Calculated properties

[HSE06] Si3C (space group R3), neutral Si-on-C antisite (site 3 of 3), 48-atom cell: calculated widest gap near the Fermi level = 1.005 eV, calculated gap between filled and empty levels = 1.005 eV
[optB86b-vdW] ordered TiPtS1.5Se2.5 (space group Pm, no. 6): density of states within about 0.4 eV of the Fermi level = 0.278 states/eV per atom
[SevenNet-0 (machine-learned potential)] MgZrTiO5 (space group Cmc21, no. 36): shear modulus (Hill average) = 55.52 GPa, Young's modulus (Hill average) = 147.0 GPa, Poisson's ratio (Hill average) = 0.324
[MACE-MPA-0 (machine-learned potential)] ZrRuFeSn (space group F-43m, no. 216): lowest optical phonon at the zone centre (negative if imaginary) = 186.3 cm⁻¹
[LDA] Zn2SiO4 (space group I-42d), Ag substituting for Si, 1 in 8 (remark: doubtful: it includes the strain energy of another functional's geometry): substitution energy = 12.2 eV
[LDA] TiCuGeSi (space group P4/nmm): density of states within about 0.2 eV of the Fermi level = 0.512 states/eV per atom
[r²SCAN] TaCo2NiSi5 (space group P3m1, no. 156), (11-20)-oriented surface, 3.8 Å slab (remark: doubtful): density of states within about 0.2 eV of the Fermi level = 0.432 states/eV per atom
[GW (G0W0 from PBE)] Pb2CdO2Cl2 (space group C2/m, no. 12), 2D form, number of layers: 1: calculated smallest direct gap = 5.053 eV
[PBEsol] La2YPt4Ga3 (space group C222, no. 21): lattice constant a = 5.913 Å, lattice constant b = 6.031 Å, lattice constant c = 11.38 Å
[PBEsol] TaZn7 (space group Fm-3m, no. 225), neutral oxygen interstitial defect (O_i), 32-atom supercell, Ta-rich conditions (remark: doubtful): formation energy = 0.0 eV
[PBEsol] potassium dimolybdate (K2Mo2O7) (space group P-1, no. 2), nitrogen incorporated on the oxygen sublattice (NO) (site 3 of 7), site fraction 1/28: net spin moment of the cell = 1 μB, largest spin moment on one atom = 0.560 μB
[PET-OMAD-S (machine-learned potential)] Ta5W3 (space group R32): shear modulus (Hill average) = 86.36 GPa, Young's modulus (Hill average) = 229.4 GPa, highest zone-centre vibration of the computed cell = 219.8 cm⁻¹, energy of mixing from W and Ta in the Pm-3n structure = -10.93 meV/atom, Poisson's ratio (Hill average) = 0.328, longitudinal speed of sound in a polycrystal = 4.378 km/s
[r²SCAN] LaFe3Ge2 (space group P63/mmc, no. 194), neutral oxygen interstitial defect (O_i), 36 atoms per supercell: spin polarisation near the Fermi level = -24.87 %, largest spin moment on one atom = 2.840 μB
[PBEsol] Au4Ag5 (space group I4/mmm), (110) surface, 12.2 Å film: surface energy = 1.1 J/m²
[rVV10] Hf3Te2 (space group I4/mmm), S substituting for Te, 5.56% S: density of states within about 0.4 eV of the Fermi level = 0.612 states/eV per atom
[PET-MAD-S 1.6 (machine-learned potential)] Pb2SnSSe2 (space group Imm2, no. 44), (1 0 0)-oriented surface, 4.2 Å slab: surface energy = 0.2 J/m²
[r2SCAN+SOC] NbPt2 (space group Immm, no. 71), (1 1 0)-oriented surface, 11.4 Å slab (remark: doubtful: it includes the strain energy of another functional's geometry): surface energy = 2.0 J/m²
[optPBE-vdW] 3R-niobium disulfide: density of states within about 0.4 eV of the Fermi level = 0.728 states/eV per atom
[r²SCAN] TaNbCo2 (space group P21/m), (010) surface, 7.8 Å film: surface energy = 2.8 J/m²
[HISS] PbMnBr4 (space group P2/m), sheet, 3 layers: electron affinity = 3.5 eV
[r2SCAN+rVV10] Au5Cu3 (space group Cmmm, no. 65), cadmium incorporated on the gold sublattice (CdAu) (site 1 of 3), site fraction 1/20: density of states within about 0.4 eV of the Fermi level = 0.275 states/eV per atom
[LAK] MgRuFeP2 (space group I-4m2, no. 119): density of states within about 0.4 eV of the Fermi level = 0.503 states/eV per atom
[MVS] SnMoSe3Te (space group Pm, no. 6), 2D form, number of layers: 1 (remark: doubtful): work function = 5.8 eV
[r²SCAN] Cd3HgZn2Se6 (space group Cm, no. 8), neutral vacancy on the selenium sublattice (VSe) (next to 2 Cd and 2 Zn), vs. pure elements, 36 atoms/cell: formation energy = 2.9 eV
[rSCAN] gallium antimonide (GaSb) (space group P42/mnm, no. 136): calculated widest gap near the Fermi level = 0.393 eV, calculated gap between filled and empty levels = 0.393 eV [measured: GaSb (ZnS type, F-43m): band gap 0.7 eV (298 K)]
[mBEEF] zirconium monosulfide (ZrS) (space group P4/nmm, no. 129): density of states within about 0.4 eV of the Fermi level = 0.570 states/eV per atom
[r2SCAN+SOC] MgLaSn (space group I4/mmm, no. 139), (1 0 0)-oriented surface, 4.5 Å slab (remark: doubtful: the gap is so narrow that the bands may be crossed or inverted): calculated smallest direct gap = 0.041 eV
[HSE06] V2Ni3 (space group Cmcm, no. 63): density of states within about 0.2 eV of the Fermi level = 0.323 states/eV per atom, spin polarisation near the Fermi level = 21.42 %, largest spin moment on one atom = 0.925 μB
[HSE06] ZrNb2WN4 (space group P3m1, no. 156), (11-20)-oriented surface, 4.5 Å slab: density of states within about 0.2 eV of the Fermi level = 0.411 states/eV per atom
[r²SCAN] Sr2RuRhGe2 (space group P-4m2, no. 115), neutral rhodium antisite on the germanium site (RhGe), 24 atoms per supercell: density of states within about 0.4 eV of the Fermi level = 0.492 states/eV per atom
[MACE-MPA-0 (machine-learned potential)] Sr12AgPt3 (space group R-3): shear modulus (Hill average) = 10.01 GPa, Young's modulus (Hill average) = 25.25 GPa, highest zone-centre vibration of the computed cell = 136.2 cm⁻¹, energy of mixing from Sr3Pt and Sr3Ag in the R-3c structure = -3.968 meV/atom, Poisson's ratio (Hill average) = 0.261, longitudinal speed of sound in a polycrystal = 2.741 km/s
[PBEsol] In3SeF7, 2D form (remark: doubtful): ionization potential = 7.5 eV